{"formula": "BaSrMn2O5", "sg": "P4/mmm, no. 123", "case": "Mn-site Ni (Ni_{Mn}), 1 out of 8", "xc": "N12", "remark": "not the ground state; doubtful: it includes the strain energy of another functional's geometry", "energy of substitution [eV]": 1.41}
{"formula": "Mo3Al2C", "sg": "P4132", "case": "In substituting for Al, 1 in 8", "xc": "DFT (LDA)", "remark": "doubtful: it includes the strain energy of another functional's geometry", "energy of substitution [eV]": 1.05}
{"formula": "Ti2Co3Sn2", "sg": "R3m, no. 160", "case": "Co-site Pd (Pd_{Co}) (site 3 of 3), 1 out of 12", "xc": "SOGGA11", "remark": "doubtful: it includes the strain energy of another functional's geometry", "energy of substitution [eV]": -0.23}
{"formula": "Ti2W2N3", "sg": "I4/mmm, no. 139", "case": "N-site C (C_{N}) (next to 4 Ti and 2 W), 1 out of 15", "xc": "DFT (r2SCAN)", "energy of substitution [eV]": 1.21}
{"formula": "rock-salt ZrN", "case": "Zr-site Rh (Rh_{Zr}), 1 out of 16", "xc": "BEEF-vdW", "remark": "doubtful: it includes the strain energy of another functional's geometry", "energy of substitution [eV]": 4.29}
{"formula": "chalcopyrite CuInS2", "sg": "I-42d", "case": "Ca substituting for Cu, 1 in 8", "xc": "DFT (r2SCAN)", "energy of substitution [eV]": -1.76}
{"formula": "HfSn3S7Te", "sg": "P3m1, no. 156", "case": "Hf-site Sc (Sc_{Hf}), 1 out of 4", "xc": "HSE06+D3(BJ)", "energy of substitution [eV]": 0.24}
{"formula": "CuMnVO4", "sg": "Cmcm", "case": "Ti substituting for V, 1 in 4", "xc": "DFT (r2SCAN)", "remark": "not the ground state", "energy of substitution [eV]": -1.00}
{"formula": "ZnTiNb2O8", "sg": "P2, no. 3", "case": "Zn-site In (In_{Zn}), 1 out of 4", "xc": "mBEEF", "remark": "doubtful: it includes the strain energy of another functional's geometry", "energy of substitution [eV]": 0.63}
{"formula": "CaZn2P2", "sg": "P-3m1, no. 164", "case": "P-site Se (Se_{P}), 1 out of 12", "xc": "MACE-MPA-0 (machine-learned potential)", "energy of substitution [eV]": -0.47}
{"formula": "wurtzite AlN", "sg": "P63mc", "case": "Au substituting for Al, 1 in 36", "xc": "r2SCAN+rVV10", "remark": "doubtful: it includes the strain energy of another functional's geometry", "energy of substitution [eV]": 8.70}
{"formula": "ordered Pb4SnS2.5Se2.5", "sg": "P-1, no. 2", "case": "Sn-site Sb (Sb_{Sn}), 1 out of 4", "xc": "GAM", "remark": "doubtful: it includes the strain energy of another functional's geometry", "energy of substitution [eV]": 0.91}